Q: What does HSE06+D3 give for YClI2 (C2/m)?
A: The density is 3.724 g/cm³, the mean distance to the nearest neighbour is 2.832 Å, the lattice constant a is 7.562 Å, the lattice constant b is 12.43 Å, the lattice constant c is 7.541 Å and the β of the conventional cell is 107.8 °.

Q: What does HSE06 hybrid DFT give for tetragonal Cu₄Au (I4/m) (remark: without LO-TO splitting)?
A: The top optical phonon is 194 cm-1.

Task: estimate the HSE12s result for hexagonal Al₃Ni₂La (P6/mmm).
Answer: lowest optical phonon at the zone centre (negative if imaginary) 120.2 cm⁻¹

Q: What does MS-B86bl give for tetragonal AuAg₂Y₂Ca (I4mm)?
A: The energy of formation is -0.55 eV/atom.

Q: What does PET-MAD-S 1.6 (machine-learned potential) give for hexagonal GaPtSc (P6̄2m) (remark: without LO-TO splitting)?
A: The top optical phonon is 253 cm-1.

Task: estimate the AM05 result for tetragonal Zn₂PtBaSi (I4mm).
Answer: density of states within about 0.2 eV of the Fermi level 0.424 states/eV per atom

Task: estimate the PET-OMat-S (machine-learned potential) result for rhombohedral SnInAg₂Sb₂ (R3m).
Answer: shear modulus (Hill average) 4.43 GPa, Young's modulus (Hill average) 12.92 GPa, elastic constant C11 61.27 GPa, elastic constant C12 53.65 GPa, elastic constant C13 45.12 GPa and elastic constant C33 55.71 GPa

Task: estimate the DFT (PBEsol) result for tetragonal YSm₂Mg (P4mm).
Answer: computed band gap 0.00 eV